Simulation summary

* zinc metasilicate (ZnSiO3) (Ibam): HSE06@PBE calculated smallest direct gap 5.606 eV